DFT results

LiH2PO2 (C2/m) | r²SCAN+rVV10 | m*_DOS,h 6.5 m₀ | VB effective density of states at 300 K 4.2e+20 cm^-3 | splitting of the top two valence bands 0.28 eV
C9H10NO12Pr (P-1) | r²SCAN+rVV10 | m*_DOS,h 13 m₀ | VB effective density of states at 300 K 1.1e+21 cm^-3 | splitting of the top two valence bands 0.00 eV